Computed values

AgMg2InS4 in Pmn2_1; r2SCAN+rVV10; total magnetic moment per atom 0.00 Bohr magnetons per atom
Ba5Sb2O2 in P4/mmm; DFT-r2SCAN; total magnetic moment per atom 0.00 Bohr magnetons per atom
Si2TeSe in Pm; r2SCAN+rVV10; total magnetic moment per atom 0.00 Bohr magnetons per atom
MgRu2O6 in P4_2/mnm; DFT-r2SCAN; total magnetic moment per atom 0.00 Bohr magnetons per atom
BaBi2O4 in C2/m; DFT-r2SCAN; total magnetic moment per atom 0.00 Bohr magnetons per atom
ErFe3(BO3)4 in R32; r2SCAN+U (remark: 4f moments left out); total magnetic moment per atom 0.00 Bohr magnetons per atom
Ca4InGe4 in C2/c; DFT-r2SCAN; total magnetic moment per atom 0.00 Bohr magnetons per atom
Sc3Te4 in R3m; r2SCAN+rVV10; total magnetic moment per atom 0.00 Bohr magnetons per atom
EuMoO4 in I4_1/a; r2SCAN+U; total magnetic moment per atom 1.17 Bohr magnetons per atom
antifluorite Na2S in Fm-3m; r2SCAN+rVV10; total magnetic moment per atom 0.00 Bohr magnetons per atom
double perovskite Ba2MgWO6 in Fm-3m; DFT-r2SCAN; total magnetic moment per atom 0.00 Bohr magnetons per atom
KYTe2 in R-3m; r2SCAN+rVV10; total magnetic moment per atom 0.00 Bohr magnetons per atom
Ga2MoO6 in P4_2/mnm; DFT-r2SCAN; total magnetic moment per atom 0.00 Bohr magnetons per atom
ScMg8 in I4/mmm; DFT-r2SCAN; total magnetic moment per atom 0.00 Bohr magnetons per atom
Ba2NiSi3 in P-62m; DFT-r2SCAN; total magnetic moment per atom 0.00 Bohr magnetons per atom
Hg2Ge2AsP3 in C2; r2SCAN+rVV10; total magnetic moment per atom 0.00 Bohr magnetons per atom
MgSb4Te7 in P-3m1; HSE06+D3; total magnetic moment per atom 0.00 Bohr magnetons per atom
NdMn4Al8 in I4/mmm; DFT-r2SCAN (remark: 4f moments left out); total magnetic moment per atom 0.00 Bohr magnetons per atom
Na2Zr(OH)6 in P-3; r2SCAN+rVV10; total magnetic moment per atom 0.00 Bohr magnetons per atom
ScZr4Se8 in R-3m; DFT-r2SCAN; total magnetic moment per atom 0.00 Bohr magnetons per atom
BaPd2As2 in I4/mmm; r2SCAN+rVV10; total magnetic moment per atom 0.00 Bohr magnetons per atom
Ba2Sc2O5 in Pbam; PBE0; total magnetic moment per atom 0.00 Bohr magnetons per atom
SrZnPF in P4/nmm; DFT-HSE06; total magnetic moment per atom 0.00 Bohr magnetons per atom
LaLuO3 in Pnma; DFT-HSE06; total magnetic moment per atom 0.00 Bohr magnetons per atom
PdSnSe2 in R-3m; r2SCAN+rVV10; total magnetic moment per atom 0.00 Bohr magnetons per atom
Ba2(CN2)Br2 in C2/m; rev-vdW-DF2; total magnetic moment per atom 0.00 Bohr magnetons per atom
Pb4Hf3TiO12 in Pm; DFT-HSE06; total magnetic moment per atom 0.00 Bohr magnetons per atom
HfMoN2 in Pnma; DFT-r2SCAN; total magnetic moment per atom 0.00 Bohr magnetons per atom
Zr4NiGe in P4/mcc; DFT-r2SCAN; total magnetic moment per atom 0.05 Bohr magnetons per atom
Y4TeS2 in R-3m; r2SCAN+rVV10 (remark: the magnetic order is undecided); total magnetic moment per atom 0.03 Bohr magnetons per atom
epsilon-VO(PO4) in Cc; DFT-r2SCAN; total magnetic moment per atom 0.00 Bohr magnetons per atom
LuNb2B4 in Immm; DFT-r2SCAN; total magnetic moment per atom 0.00 Bohr magnetons per atom